DFT results

| Formula | System | Theory | Remark | Result |
|---|---|---|---|---|
| a-Ga-Zn-O (cation ratio Ga:Zn = 1:1) | O atom (bonded to 1 Ga and 3 Zn at 1.84 to 2.14 Å), pristine structure from quench run 2 | LAK on r²SCAN geometries | such values missed their lab check; a learned potential made the glass | ¹⁷O quadrupolar coupling constant C_Q 2.40 MHz |
| wurtzite-structure Al0.67Sc0.33N with 16.7% of its cation sites occupied by B | (0001) layer biaxially strained by 0%, one Al24Sc16B8N48 quasirandom cell, no configurational averaging | r2SCAN | the same calculation in r2SCAN+rVV10 missed its lab check | kt² 15.7 % |
| amorphous InGaZnO_x (In/Ga/Zn molar ratio 1/3/2) | O atom (neighbours Ga at 1.84 Å (which has 4 O), Ga at 1.84 Å (3 O), Zn at 2.09 Å (5 O); 2.59 Å from the defect) at an O vacancy (charge +1; the missing O was bonded to 1 In, 1 Ga and 2 Zn; nearest metals Ga at 1.6 Å, Zn at 1.8 Å, In at 2.6 Å, Zn at 2.8 Å and Ga at 3.4 Å) | LAK on r²SCAN geometries | not checked against measurements; a learned potential made the glass; this form is never the stable one in HSE06 | contact hyperfine parameter for O-17 -34.8 MHz; ¹⁷O HFC tensor principal value of least magnitude -23.1 MHz; ¹⁷O hyperfine coupling A_yy (intermediate-magnitude principal value) -23.2 MHz; ¹⁷O hyperfine tensor eigenvalue of greatest magnitude -58.2 MHz |
| amorphous InGaZnO4 quenched at 270 K/ps | Ga atom (bonded to 4 O; 3.40 Å from the defect) at interstitial H (charge +1; as a hydroxyl; nearest metals Ga at 2.5 Å, Zn at 2.5 Å, Ga at 2.7 Å, Ga at 3.4 Å and In at 3.4 Å) | r2SCAN | not checked against measurements; a learned potential made the glass; without the cell's charged background, about 0.2 eV higher per unit of positive charge; with the core hole its sign may differ | initial-state Ga 1s binding energy relative to the average for gallium in the defect-free film 0.17 eV; initial-state Ga 1s core-level binding energy shift relative to the same atom in the defect-free structure 0.10 eV |